DFT results

## CdS (cadmium monosulfide) (space group Cmc21, No. 36)
GGA-PBEsol results
bulk modulus: 62 GPa
measured: CdS (wurtzite, P63mc): bulk modulus = 62.7 GPa